{"formula": "ZnGaAlTe2Se2", "sg": "C2", "xc": "r2SCAN+rVV10", "number of electrons in occupied 5s states per Te atom": 1.7, "VBM-referenced center of mass of the occupied Te 5s partial DOS [eV]": -10.86, "number of electrons in occupied 5p states per Te atom": 4.5, "VBM-referenced center of mass of the occupied Te 5p partial DOS [eV]": -2.30, "number of electrons in occupied 4p states per Se atom": 4.7, "VBM-referenced center of mass of the occupied Se 4p partial DOS [eV]": -2.85}
{"formula": "GaCrGeO6", "sg": "No. 102", "xc": "r2SCAN+U", "number of electrons in occupied 4s states per Ga atom": 0.5, "barycentre of the filled part of the Ga 4s band referenced to the Fermi energy [eV]": -6.51, "number of electrons in occupied 4p states per Ga atom": 0.7, "barycentre of the filled part of the Ga 4p band referenced to the Fermi energy [eV]": -4.56, "number of electrons in occupied 3d states per Cr atom": 3.9, "barycentre of the filled part of the Cr 3d band referenced to the Fermi energy [eV]": -3.85}
{"formula": "SrYSi3", "sg": "No. 63", "xc": "DFT-r2SCAN", "number of electrons in occupied 4d states per Y atom": 2.2, "barycentre of the filled part of the Y 4d band referenced to the Fermi energy [eV]": -2.06, "number of electrons in occupied 3p states per Si atom": 3.2, "barycentre of the filled part of the Si 3p band referenced to the Fermi energy [eV]": -3.59}
{"formula": "Sr3Ce2UP6", "sg": "C2/m", "xc": "r2SCAN+rVV10", "number of electrons in occupied 5d states per Ce atom": 2.1, "number of electrons in occupied 4f states per Ce atom": 1.0, "barycentre of the filled part of the Ce 4f band referenced to the Fermi energy [eV]": -0.62, "number of electrons in occupied 6d states per U atom": 2.8, "number of electrons in occupied 5f states per U atom": 2.7, "barycentre of the filled part of the U 5f band referenced to the Fermi energy [eV]": -1.01}
{"formula": "Sr3Ga8", "sg": "No. 71", "xc": "DFT-r2SCAN", "number of electrons in occupied 4s states per Ga atom": 1.1, "barycentre of the filled part of the Ga 4s band referenced to the Fermi energy [eV]": -6.45, "number of electrons in occupied 4p states per Ga atom": 2.4, "barycentre of the filled part of the Ga 4p band referenced to the Fermi energy [eV]": -2.66}
{"formula": "CrFe6Ge", "sg": "No. 123", "xc": "DFT-r2SCAN", "number of electrons in occupied 4p states per Ge atom": 3.4, "barycentre of the filled part of the Ge 4p band referenced to the Fermi energy [eV]": -4.67}
{"formula": "BaCoAgP", "sg": "No. 129", "xc": "DFT-r2SCAN", "number of electrons in occupied 5p states per Ba atom": 6.0, "barycentre of the filled part of the Ba 5p band referenced to the Fermi energy [eV]": -14.07, "number of electrons in occupied 3d states per Co atom": 8.0, "barycentre of the filled part of the Co 3d band referenced to the Fermi energy [eV]": -2.19, "number of electrons in occupied 4d states per Ag atom": 9.9, "barycentre of the filled part of the Ag 4d band referenced to the Fermi energy [eV]": -4.74}
{"formula": "KGdFeO3", "sg": "No. 63", "xc": "r2SCAN+U", "number of electrons in occupied 3d states per Fe atom": 6.2, "VBM-referenced center of mass of the occupied Fe 3d partial DOS [eV]": -3.33, "number of electrons in occupied 2p states per O atom": 5.0, "VBM-referenced center of mass of the occupied O 2p partial DOS [eV]": -2.86}
{"formula": "SrAcVO4", "sg": "No. 107", "xc": "r2SCAN+U", "number of electrons in occupied 2p states per O atom": 5.0, "VBM-referenced center of mass of the occupied O 2p partial DOS [eV]": -3.61}
{"formula": "LiSr6Ru2O12", "sg": "No. 12", "xc": "DFT-r2SCAN", "number of electrons in occupied 4d states per Ru atom": 5.5, "barycentre of the filled part of the Ru 4d band referenced to the Fermi energy [eV]": -4.56, "number of electrons in occupied 2p states per O atom": 5.1, "barycentre of the filled part of the O 2p band referenced to the Fermi energy [eV]": -2.34}
{"formula": "CaRuPdSi2", "sg": "No. 119", "xc": "DFT-r2SCAN", "number of electrons in occupied 4d states per Ru atom": 7.6, "barycentre of the filled part of the Ru 4d band referenced to the Fermi energy [eV]": -2.64, "number of electrons in occupied 4d states per Pd atom": 9.2, "barycentre of the filled part of the Pd 4d band referenced to the Fermi energy [eV]": -4.46, "number of electrons in occupied 3p states per Si atom": 3.0, "barycentre of the filled part of the Si 3p band referenced to the Fermi energy [eV]": -3.70}
{"formula": "Y3Mg3PtAl2", "sg": "No. 189", "xc": "DFT-r2SCAN", "number of electrons in occupied 4d states per Y atom": 2.2, "barycentre of the filled part of the Y 4d band referenced to the Fermi energy [eV]": -1.49, "number of electrons in occupied 5d states per Pt atom": 9.3, "barycentre of the filled part of the Pt 5d band referenced to the Fermi energy [eV]": -3.17, "number of electrons in occupied 3p states per Al atom": 2.9, "barycentre of the filled part of the Al 3p band referenced to the Fermi energy [eV]": -1.40}
{"formula": "Ca2NiRhGe2", "sg": "P-4m2", "xc": "DFT-r2SCAN", "number of electrons in occupied 3d states per Ni atom": 8.9, "barycentre of the filled part of the Ni 3d band referenced to the Fermi energy [eV]": -2.21, "number of electrons in occupied 4d states per Rh atom": 8.5, "barycentre of the filled part of the Rh 4d band referenced to the Fermi energy [eV]": -2.99, "number of electrons in occupied 4s states per Ge atom": 1.6, "barycentre of the filled part of the Ge 4s band referenced to the Fermi energy [eV]": -9.05}
{"formula": "AgAu2Zn2", "sg": "C2/m", "xc": "DFT-r2SCAN", "number of electrons in occupied 4d states per Ag atom": 9.9, "barycentre of the filled part of the Ag 4d band referenced to the Fermi energy [eV]": -5.19, "number of electrons in occupied 5d states per Au atom": 9.8, "barycentre of the filled part of the Au 5d band referenced to the Fermi energy [eV]": -4.95, "number of electrons in occupied 3d states per Zn atom": 10, "barycentre of the filled part of the Zn 3d band referenced to the Fermi energy [eV]": -7.83}
{"formula": "LuBi2O4I", "sg": "No. 123", "xc": "DFT-r2SCAN", "number of electrons in occupied 5d states per Lu atom": 1.1, "VBM-referenced center of mass of the occupied Lu 5d partial DOS [eV]": -3.53, "number of electrons in occupied 4f states per Lu atom": 14, "VBM-referenced center of mass of the occupied Lu 4f partial DOS [eV]": -2.70, "number of electrons in occupied 6s states per Bi atom": 1.7, "VBM-referenced center of mass of the occupied Bi 6s partial DOS [eV]": -8.71}
{"formula": "Nb2Rh2In", "sg": "No. 127", "xc": "DFT-r2SCAN", "number of electrons in occupied 4d states per Nb atom": 4.1, "barycentre of the filled part of the Nb 4d band referenced to the Fermi energy [eV]": -2.76, "number of electrons in occupied 4d states per Rh atom": 8.2, "barycentre of the filled part of the Rh 4d band referenced to the Fermi energy [eV]": -3.34, "number of electrons in occupied 5s states per In atom": 1.0, "barycentre of the filled part of the In 5s band referenced to the Fermi energy [eV]": -6.48}